- Al₂PdLi in Fm3̄m, no. 225, cell and coordinates from the r²SCAN meta-GGA: r2SCAN + SOC + Boltzmann transport with a constant relaxation time (remark: the same calculation in r2SCAN missed its lab check on Hall coefficients for a constant mean free path) ordinary low-field Hall coefficient R_H at 295 K (negative for electrons) 1.68 ×10⁻¹⁰ m³/C
- third transition state in the aqueous cleavage of the Si-Si bond of SiH(SiH3)(OH)-SiH3 (a cluster model of silicon) by OH⁻, 3 further explicit waters, etchant at 1 mol/L, associative path; at this point: H transfer: B3LYP-D4/C-PCM Si–Si distance to the leaving group 4.065 Å, abs(ν_imag) 1065 cm-1
- bare GaAs(110), Si atom (in ClH2Si; bonded to 2 H and Cl, and to As of the surface) of reacted SiH2Cl2 (split into ClH2Si (on As) and Cl (on Ga)), coverage 0.74 per nm²: HSE06 ΔSCF on r2SCAN+rVV10 geometries (remark: its lab check passed, but had no case like this; other products may be lower) Si 2p3/2 binding energy (referenced to the vacuum level of the adsorbate-free surface, calibrated to one measured line) 106.45 eV
- heavily doped Si (Fd-3m) with B substituting for 0.781% of the host atoms (3.9×10²⁰ cm⁻³), periodic dopants in the neutral charge state, lattice vectors of the r2SCAN-relaxed undoped host, spin-orbit effects omitted: LAK on r2SCAN geometries (remark: not checked against measurements) v_doped/v_undoped (band velocity at the Fermi surface, supercell folding corrected) 0.99, spectral weight retained by the unfolded band at E_F 99 %, B band character at E_F 1.4 %, contribution of the replaced host atom to the band at the Fermi surface before doping 0.8 %